DFT results

## the reaction Ti(CH3)Cl3* + H* → Ti(CH3)Cl2* + HCl* on Si-terminated C54-TiSi2(111)
harmonic transition-state theory on RPBE//rev-vdW-DF2 results
remark: a pose that displaces a surface atom is lower
log10 of the backward rate constant in site⁻¹ s⁻¹ at 300 °C and unit coverages: 11.7

## LaF3(0001), reaction La* + 3 F* + 2 Hacac(g) → La vacancy + LaF(acac)2(g) + 2 HF(g) at a top La atom (originally bonded to 9 F), 1.33 nm² cell
RPBE//r²SCAN+rVV10 results
remark: r2SCAN+rVV10 missed its lab check on which materials etch
overall reaction energy per removed atom: 2.82 eV

## MgO [Fm-3m], (211) surface plane, slab thickness 15.4 Å, stepped cleavage surface, lateral cell dimensions 5.93 × 7.27 Å, Mg at depth 1.35 Å from the uppermost atom
DFT-r2SCAN results
Bader charge: 1.68 e
closest Mg-O contact: 1.992 Å

## gaseous CH3CHNC(CH3)NC(CH2)CH3, 10 Pa in 100 Pa N2
unimolecular rate theory on ωB97M(2)//PBE0-D3(BJ) results
remark: the same calculation in ωB97M-V missed its lab check on main-group rates; faster routes may be missing
decadic logarithm of the maximum total rate coefficient for single-step unimolecular decomposition in s⁻¹ at 100 °C: -26.4
decadic logarithm of the maximum total rate coefficient for single-step unimolecular decomposition in s⁻¹ at 200 °C: -16.6
decadic logarithm of the maximum total rate coefficient for single-step unimolecular decomposition in s⁻¹ at 300 °C: -10.1
decadic logarithm of the maximum total rate coefficient for single-step unimolecular decomposition in s⁻¹ at 400 °C: -5.6
conservative (lower-bound) decomposition temperature, total one-step unimolecular rate of 0.01 s⁻¹: 510 °C

## AuBa [Pnma], r²SCAN geometry, b < c < a setting
r²SCAN+SOC results
ballistic-limit conductance per cross-sectional area, current crossing the (001) plane: 0.221 ×10¹⁵ S/m²
ballistic-limit conductance per cross-sectional area, current crossing the (100) plane: 0.210 ×10¹⁵ S/m²
ballistic-limit conductance per cross-sectional area, current crossing the (010) plane: 0.273 ×10¹⁵ S/m²
ballistic-limit conductance per cross-sectional area, current crossing the (110) plane: 0.260 ×10¹⁵ S/m²
ballistic-limit conductance per cross-sectional area, current crossing the (101) plane: 0.223 ×10¹⁵ S/m²
ballistic-limit conductance per cross-sectional area, current crossing the (011) plane: 0.254 ×10¹⁵ S/m²

## gas-phase dissociation NHiPr → NiPr + H, parent molecule: isopropylaminyl radical
ωB97M-V//ωB97X-D3(BJ) results
remark: not checked against measurements
dissociation energy at 0 K: 3.63 eV

## clean Mo(100), removal of one surface atom as Mo(g), 0.79 nm² surface cell
RPBE//r²SCAN+rVV10 results
remark: not checked against measurements; an upper bound; r2SCAN+rVV10's magnetism here may be an artefact
E_rem, lowest value among the sites found, any ligands sourced from the surface: 5.95 eV

## ZrHfO4 [Cmmm], Er substituting for Zr (ErZr)
DFT-HSE06 results
remark: a lower state may be missing; the host's gap may be too narrow; not checked against measurements; 4f levels left out
trap level Et − Ev (-1/+1): 0.32 eV
trap depth Ec − Et (-1/+1): 5.00 eV

## half-Heusler SnInLi [F-43m], relaxed using the r2SCAN functional
LAK + Boltzmann transport with a constant mean free path results
remark: the same calculation in r2SCAN missed its lab check; its Fermi surface is small, so slight doping could change this greatly
weak-field ordinary Hall coefficient at 295 K: -190 ×10⁻¹⁰ m³/C

## B-Ta2O5, B interstitial (B_{i})
DFT-r2SCAN results
remark: this charge state isn't settled
Q_Bader(B), q = -1: 1.27 e

## isolated neutral Ag–Bi atom pair, lowest state found, E_int/Vnn, with Vnn the nuclear repulsion energy
scalar-relativistic r²SCAN results
remark: not checked against measurements; lacks spin-orbit coupling, which matters here
interatomic screening function at 1.2 Å separation: 0.00304
interatomic screening function at 1.3 Å separation: 0.00213
interatomic screening function at 1.4 Å separation: 0.00148
interatomic screening function at 1.5 Å separation: 0.00102
interatomic screening function at 1.6 Å separation: 0.000687
interatomic screening function at 1.8 Å separation: 0.000289

## Si-for-Hf substitution in the TaN(001)/a-HfO2/TaN(001) stack, distance to the outermost electrode plane 2.4 Å, interface 1, neighbours: 1 N, 6 O, sheet density 8.0×10¹³ cm⁻²
DFT-PBEsol results
remark: one site in one model; includes a wider rearrangement of the stack; only its sign was checked against measurements
ΔSBH for electrons (positive = increase in effective work function): -0.01 eV

## amorphous In-Ga-Zn oxide (In:Ga:Zn = 1:3:6), Zn atom (bonded to 4 O; 3.85 Å from the defect) at interstitial H (charge -1; as H on metal; nearest metals Zn at 1.6 Å, Zn at 1.7 Å, Ga at 2.3 Å, Zn at 2.9 Å and Zn at 3.0 Å)
DFT-r2SCAN results
remark: not checked against measurements; a learned potential made the glass; usually not the lowest form at this charge; without the cell's charged background, about 0.2 eV higher per unit of positive charge; with the core hole its sign may differ
ΔEB(Zn 1s, initial state) with respect to the pristine-film Zn average: 0.42 eV
initial-state Zn 1s core-level binding energy shift relative to the same atom in the defect-free structure: 0.03 eV

## aqueous-phase Zn–O bond scission by HF in the Zn(OH)(H2O)2–OSn(OH)3 cluster model of In-, Ga-, Zn- or Sn-based oxides (IGZO, ITO, etc.), 3 additional explicit water molecules, 1 M etchant, pathway in which the metal first binds the incoming group
PBE0-D3(BJ)/SMD//B3LYP-D4 results
remark: this method missed its lab check; the change with temperature is unreliable; the metal has fewer neighbors than in many solids, so may react far more easily than its film; the metal may hold too few waters; ωB97M-V's barriers on metals are below measured ones; forms with a further bridge, which can be much lower, were left out
log10 of the per-bond transition state theory rate in s⁻¹ at 80 °C in 1 M etchant: 6.6

## aqueous-phase scission of the silicon–germanium bond in Si(GeH3)(OH)2-GeH3 (a molecular model for SiGe) by the HF2⁻ ion, microsolvated by 3 extra waters, 1 mol/L etchant, associative route
LC-ωPBE-D3(BJ)/SMD//B3LYP-D4 results
remark: this method missed its lab check; ωB97M-V's barriers for Ge and SiGe are far above those from measured etch rates
free energy of activation ΔG_act (25 °C, max. rise from reactants or any prior minimum): 61.2 kJ/mol
log10 of the per-bond transition state theory rate in s⁻¹ at 25 °C in 1 M etchant: 2.1

## HfF4(100), reaction Hf* + 4 F* + 2 SiI4(g) → Hf vacancy + HfF2I2(g) + 2 SiFI3(g) at a top Hf atom (originally bonded to 6 F), 1.52 nm² cell
ωB97M-V//r²SCAN+rVV10 results
remark: r2SCAN+rVV10 missed its lab check on which materials etch
overall reaction energy per removed atom: 3.20 eV